Simulation summary

Crystal  System  Functional  Remark  Thermochemical reaction threshold ΔE(0 K) [eV]
gas-phase dissociative ionization e⁻ + AsMe2(OiPr) → AsMe2 + OiPr⁺ (rearranged) + 2 e⁻  -  CCSD(T)//ωB97X-D3(BJ)  not checked against measurements  8.90
gas-phase dissociative ionization e⁻ + TaF4(SMe) → TaF4 + SMe⁺ (rearranged) + 2 e⁻  -  r2SCAN-D4//ωB97X-D3(BJ)  not checked against measurements  11.28
the gas-phase dissociative ionization e⁻ + AsMe2(OSiMe3) → AsMe2⁺ + OSiMe3 + 2 e⁻  -  r2SCAN-D4//ωB97X-D3(BJ)  not checked against measurements  11.49
gas-phase dissociative electron attachment e⁻ + TeMe(NEt2) → TeMe + NEt2⁻  -  CCSD(T)//ωB97X-D3(BJ)  not checked against measurements  0.99
gas-phase EI fragmentation Mn(SiH₃)(CO)₅ + e⁻ → [Mn(SiH₃)(CO)₄]⁺ (rearrangement ion) + CO + 2e⁻  -  PBE0-D3(BJ)//ωB97X-D3(BJ)  not checked against measurements  9.68
gas-phase dissociative ionization e⁻ + SiCl3(hmds) → SiCl2(hmds)⁺ (rearranged) + Cl + 2 e⁻  hmds: bis(trimethylsilyl)amido  PBE0-D3(BJ)//ωB97X-D3(BJ)  not checked against measurements  10.04
gas-phase ion-pair formation e⁻ + GaH2(hmds) → GaH(hmds)⁺ + H⁻ + e⁻  hmds: bis(trimethylsilyl)amido  PBE0-D3(BJ)//ωB97X-D3(BJ)  not checked against measurements  8.47
gas-phase ion-pair formation e⁻ + AlCl2(Me-amd) → AlCl2⁻ + Me-amd⁺ (rearranged) + e⁻  Me-amd: N,N'-dimethylacetamidinato  CCSD(T)//ωB97X-D3(BJ)  not checked against measurements  11.28